According to PBEsol ΔSCF on r2SCAN+rVV10 geometries, a surface W atom (bonded to 10 W, and to O and C of the adsorbate; 0.1 Å above the adsorbate-free surface's top heavy atom; one of 2 alike) beside intact adsorbed RuCpEt(CO)2 on pristine tungsten (110) substrate (coverage 0.88 × 10¹⁴ cm⁻²) (remark: its lab check passed, but had no case like this) has an E_B(W 4f7/2) (E_F = 0, calibrated to one experimental line) of 31.32 eV and a ΔBE(W 4f7/2) vs. the substrate peak of -0.07 eV.